Computed values

a shorted capacitor of wurtzite Al0.67Sc0.33N (0001) between Pt(111) electrodes, 8 cation planes thick, ordered alloy with zigzag chains of the rarer cation, at -1% biaxial strain, fcc Pt strained to fit the film, abrupt single-domain model
functional: r2SCAN+rVV10
remark: the same calculation in HSE06 missed its lab check
electron SBH at the interface on the tail side of the polarization vector: 2.00 eV
electron injection barrier at the electrode to which the polarization points: 2.36 eV
p-type Schottky barrier with polarisation pointing away from the interface: 1.46 eV
hole barrier height for polarization directed toward the interface: 1.10 eV

Pca2_1-phase Hf₀.₅Zr₀.₅O₂(001) slab between two TaN(001) contacts held at the same potential, 8 cation layers, ordered alloy, rock-salt TaN strained to match the film, abrupt interfaces, single domain, polarization referenced to cubic fluorite
functional: PBEsol on r2SCAN+rVV10 geometries
remark: the same calculation in HSE06 missed its lab check; the electrode is strained by up to 6.9%
electron SBH at the interface on the tail side of the polarization vector: 1.18 eV
electron injection barrier at the electrode to which the polarization points: 0.92 eV
p-type Schottky barrier with polarisation pointing away from the interface: 2.86 eV
hole barrier height for polarization directed toward the interface: 3.12 eV

a shorted capacitor of tetragonal (P4mm) PbTiO3 (001) between TiN(001) electrodes, 17 cation planes thick, ending in TiO2, rock-salt TiN strained to fit the film, abrupt single-domain model
functional: PBEsol on r2SCAN+rVV10 geometries
remark: the same calculation in HSE06 missed its lab check; the electrode is strained by up to 8.1%; sensitive to the k-mesh; carriers spilled into the film in r2SCAN+rVV10, so barriers and fields reflect a pinned band edge, not the interface
electron SBH at the interface on the tail side of the polarization vector: -0.02 eV
electron injection barrier at the electrode to which the polarization points: -0.46 eV
p-type Schottky barrier with polarisation pointing away from the interface: 1.62 eV
hole barrier height for polarization directed toward the interface: 2.05 eV

a shorted capacitor of tetragonal (P4mm) PbTiO3 (001) between SrO-ended SrRuO3(001) electrodes, 17 cation planes thick, ending in TiO2, cubic perovskite SrRuO3 strained to fit the film, abrupt single-domain model, with Hf in place of all the outermost cations at its top interface, polarized toward the top interface
functional: HSE06 band edges on the r2SCAN+rVV10 line-up
remark: this method missed its lab check; sensitive to spin; a band edge is near the Fermi level in r2SCAN+rVV10, so carriers may spill into the film
electron SBH at the interface on the tail side of the polarization vector: 2.15 eV
electron injection barrier at the electrode to which the polarization points: 0.66 eV
p-type Schottky barrier with polarisation pointing away from the interface: 0.71 eV
hole barrier height for polarization directed toward the interface: 2.20 eV